Calculated properties

crystal, case, functional, result
B1 magnesia, -, DFT-HSE06, shortest Mg–O distance around Mg (×6) 2.10 Å; harmonic magnesium–oxygen stretch constant for the 6 closest oxygen atoms 1.3 eV/Å²
B4 zinc(II) oxide, "Mg-for-Zn substitution, neutral charge state", DFT-HSE06, shortest Mg–O distance around Mg (×3) 1.96 Å; harmonic magnesium–oxygen stretch constant for the 3 closest oxygen atoms 6.4 eV/Å²; d(Mg–O) for the 4th nearest O atom 1.98 Å; k_stretch(Mg–O) for the 4th nearest O 5.9 eV/Å²